Simulation summary

Within r²SCAN, a neutral missing antimony atom in Au₃Y₃Sb₄ (space group I4̄3d) (40-atom supercell, referenced to the pure elements) is found to have a formation energy E_f of 2.65 eV.
Within PET-OMat-S (machine-learned potential), a neutral missing cobalt atom in NiPtCoFe (space group P4/mmm) (32-atom supercell, referenced to the pure elements) is found to have a formation energy E_f of 1.80 eV.